Calculated properties

| Formula | Space group | System | Method | Remark | Surface energy [J/m2] |
|---|---|---|---|---|---|
| BaCa2Au2 | Cmc21 | (010) surface, 14.6 Å film | mBEEF | doubtful: it includes the strain energy of another functional's geometry | 0.4 |
| tetragonal HfNbAg | P4/nmm | (001) face, t_film = 9.6 Å | r2SCAN+D3(BJ)-ATM+SOC | - | 3.4 |